Calculated properties

Task: estimate the GGA-PBEsol result for the sodium calcium chloride Na3Ca2Cl7 (I4/mmm).
Answer: mean electron effective mass 0.55 m_e

Task: estimate the PET-OMat-S (machine-learned potential) result for BrNNaTi (R3m).
Answer: lowest optical phonon at the zone centre (negative if imaginary) 82.11 cm⁻¹

Task: estimate the PET-MAD-S 1.6 (machine-learned potential) result for the zirconium titanium silicide ZrTi3Si4 (Pmmm).
Answer: formation energy -0.5 eV/atom

Q: What does AM05 give for Mo (Im-3m)?
A: The bulk modulus is 288 GPa.
As measured, it has a bulk modulus of 272.5 GPa (298 K, isothermal).